* cyclo-C(C)CCHCHCH adsorbed on Ru(0001): r²SCAN+rVV10//rev-vdW-DF2 (remark: the same calculation in rev-vdW-DF2 missed its lab check) formation energy (against CH4(g) and H2(g)) 6.76 eV